Computed values

Task: estimate the DFT-PBEsol result for the InMg$_2$N (11-20) surface (P6$_3$/mmc) (film thickness 6.4 Å) (remark: doubtful: the cells may differ in a second way, such as a distortion that only some of them made, so their differences needn't come from the stated change).
Answer: DOS near E$_F$ (about ±0.2 eV) 0.260 states/eV per atom

Task: estimate the DFT-PBEsol result for a (110)-oriented film of calcium triphosphide (slab thickness of about 11 Å).
Answer: DOS near E$_F$ (about ±0.2 eV) 0.408 states/eV per atom

Q: What does r2SCAN+rVV10 give for the V-phase AlSc$_2$Si$_2$ (100) surface (film thickness 13.1 Å)?
A: The DOS near E$_F$ (about ±0.2 eV) is 0.438 states/eV per atom.

Q: What does DFT-r2SCAN give for the (110) surface of Pd8Au2Te (C2/m) (11.6 Å film)?
A: The DOS near E$_F$ (about ±0.2 eV) is 0.759 states/eV per atom.

Task: estimate the DFT-r2SCAN result for the Sn$_4$AgPd$_2$ (10-11) surface (R-3m) (film thickness 7.5 Å).
Answer: DOS near E$_F$ (about ±0.2 eV) 0.348 states/eV per atom

Q: What does HSE12s give for the Ni$_3$Ti$_2$Si$_4$ (11-20) surface (P-3m1) (film thickness 3.8 Å)?
A: The DOS near E$_F$ (about ±0.2 eV) is 0.497 states/eV per atom.

Task: estimate the MGGAC result for SrMgTiPt2 (I-4m2).
Answer: DOS near E$_F$ (about ±0.2 eV) 0.771 states/eV per atom

Task: estimate the DFT (LDA) result for Ta2NbRu2Cu (P4mm).
Answer: DOS near E$_F$ (about ±0.2 eV) 0.773 states/eV per atom